SiCl4* → SiCl3* + Cl* on Mo(321)
functional: rev-vdW-DF2
remark: this method missed its lab check; further bonds break past the saddle
reaction barrier measured from the adsorbed reactant: 0.02 eV
ETS relative to the gas-phase reactant: -0.76 eV

Ru(OH)F4* → RuOF4* + H* on Ru(0001)
functional: r²SCAN+rVV10//rev-vdW-DF2
remark: the same calculation in rev-vdW-DF2 missed its lab check
reaction barrier measured from the adsorbed reactant: 1.08 eV

PFO* → PO* + F* on Rh(211)
functional: rev-vdW-DF2
remark: this method missed its lab check
reaction barrier measured from the adsorbed reactant: 0.69 eV